Computed values

[PBEsol] eta-Hf3N2 (R-3m), -2% uniaxial strain along [0001]: N(E) within ~0.2 eV of E_F = 0.312 states/eV per atom